First-principles data

SrCu₄Sn₁₂ (Im-3); r2SCAN; Cu–Sn nearest-neighbor distance 2.63 Å; Sr–Sn nearest-neighbor distance 3.57 Å
PbNp(PO4)2 (R-3); r2SCAN+U; P–O nearest-neighbor distance 1.51 Å; Np–O nearest-neighbor distance 2.26 Å; Pb–O nearest-neighbor distance 2.88 Å
LiFe6Ge5 (R-3m); r2SCAN; dNN(Fe–Fe) 2.48 Å; Fe–Ge nearest-neighbor distance 2.48 Å; dNN(Ge–Ge) 2.55 Å; Li–Ge nearest-neighbor distance 2.58 Å
Rb₆MgO₄ (P6₃mc); r2SCAN; Mg–O nearest-neighbor distance 2.02 Å; Rb–O nearest-neighbor distance 2.75 Å
Ti₃Mn₈In (Cm); r2SCAN; dNN(Mn–Mn) 2.42 Å; dNN(Ti–Ti) 2.77 Å; Ti–Mn nearest-neighbor distance 2.80 Å; Mn–In nearest-neighbor distance 2.88 Å
LiAc₂Pt₄Si₃ (P-4m2); r2SCAN; Pt–Si nearest-neighbor distance 2.47 Å; Li–Pt nearest-neighbor distance 2.54 Å; Ac–Pt nearest-neighbor distance 3.29 Å
Na₃SrEu₂Bi₃ (Amm2); r2SCAN+rVV10; Na–Bi nearest-neighbor distance 3.13 Å; Eu–Bi nearest-neighbor distance 3.43 Å; Sr–Bi nearest-neighbor distance 3.50 Å
ScCr₂Ga₄ (I4/mmm); r2SCAN; dNN(Cr–Cr) 2.57 Å; dNN(Ga–Ga) 2.60 Å; Sc–Ga nearest-neighbor distance 2.80 Å
LaCuAl (P-62m); r2SCAN; Cu–Al nearest-neighbor distance 2.64 Å; La–Cu nearest-neighbor distance 3.02 Å
Zr₂Co₅B₄ (Fmmm); r2SCAN; Co–B nearest-neighbor distance 1.94 Å; Zr–B nearest-neighbor distance 2.64 Å
Ti₃RhIr₂ (P4/mmm); r2SCAN; Ti–Rh nearest-neighbor distance 2.69 Å; Ti–Ir nearest-neighbor distance 2.70 Å
Li₂HgZrF₈ (I-4); r2SCAN; Li–F nearest-neighbor distance 1.88 Å; Zr–F nearest-neighbor distance 2.08 Å; Hg–F nearest-neighbor distance 2.33 Å